Computed values

RbScHgF6 (space group P312), O substituting for F, 16.7% O by r²SCAN+rVV10 => calculated energy gap between occupied and unoccupied states 1.643 eV
thortveitite-type yttrium disilicate by DD-RSH-CAM => calculated largest energy gap near the Fermi level 8.722 eV, calculated energy gap between occupied and unoccupied states 8.722 eV